Calculated properties

PET-OMat-S (machine-learned potential) predicts that a neutral indium vacancy (site 1 of 5) in Sn3In12Mg [P4/mmm] (32 atoms per supercell, pure elements as reference) (remark: doubtful: it relaxed to a cell whose proportions differ from the given one's by over 8%) has a formation energy of 0.29 eV.